First-principles data

Mn<sub>2</sub>Nb Laves phase(11-20) by r2SCAN => specific surface energy 2.22 J m-2
Er<sub>2</sub>SnTe (erbium tin telluride) (I4<sub>1</sub>/amd, tetragonal), (101) surface by r²SCAN+rVV10 => electron work function 3.66 eV
NaHf3Te6 (P-3m1) by rev-vdW-DF2 => volumetric mass density 7.59 g/cm^3, energy relative to the most stable decomposition products 0 meV per atom, DOS at the Fermi level 0.34 per eV per atom
Dy<sub>3</sub>NSe<sub>3</sub> (Pnma, orthorhombic) by r²SCAN+D4 => V/N 22.8 Å^3/atom
Zn<sub>3</sub>BeS<sub>4</sub> (zinc beryllium sulfide) (R3m, rhombohedral) by r²SCAN+rVV10 => compression modulus 85 GPa
F<sub>3</sub>Nb<sub>2</sub>O<sub>2</sub>(100) (C2/c, monoclinic) by r2SCAN => ionisation energy 5.58 eV
delafossite CuO<sub>2</sub>Sc (R-3m, rhombohedral) by r2SCAN => heat of formation -2.59 eV per atom
Cu<sub>7</sub>V<sub>6</sub>O<sub>19</sub> (copper vanadium oxide) (P-1, triclinic) by r²SCAN+U => heat of formation -1.75 eV per atom
intermetallic WMn<sub>2</sub>Ni<sub>9</sub> (P4/mmm, tetragonal) by r2SCAN => mean E<sub>vac</sub> for a set of vacancies 1.74 eV
LuCuO<sub>3</sub> (lutetium copper oxide) (Pnma, orthorhombic) by HSE06 => V/N 11.0 Å^3/atom
Sr4Ti3O10 (I4/mmm) by HSE06 => calculated minimum direct band gap 3.73 eV, volumetric mass density 5.10 g/cm^3, energy relative to the most stable decomposition products -1 meV per atom
intermetallic Ti<sub>36</sub>Be (P-3m1, trigonal), nonmagnetic calculation by r2SCAN => volumetric mass density 4.53 g/cm^3, atomisation energy per atom 4.60 eV per atom, DOS at the Fermi level 0.817 per eV per atom